Simulation summary

| compound | case | method | remark | result |
|---|---|---|---|---|
| elementary step Mo(CH2CHCHCH2)(CH2CHCCH2)* → Mo(CH2CHCHCH2)* + CH2CHCCH2* on Mo(110) at an O precoverage of 8.0 nm⁻² | periodic surface cell of 1.12 square nanometres | RPBE//rev-vdW-DF2 | this method puts whole depositions too far uphill; the layer rearranges into a higher form than its reference, and a lower one may exist | reaction energy with each species adsorbed separately -0.25 eV |
| clean a-Al2O3 | ligand transfer O* + NbF5 → O-NbF4* + F*, which hands F to a top Al atom (originally bonded to 3 O), in-plane supercell area: 1.11 nm2 | RPBE//r2SCAN+rVV10 | not checked against measurements; one patch of a glass that a learned potential made; the ligand ends on another atom | reaction energy from the separated reactants to the product, at the best site found -2.35 eV |